Calculated properties

crystal & space group & functional & DOS at the Fermi level [per eV per atom] \\
\hline
InPo & R3m & r2SCAN+rVV10 & 0.003 \\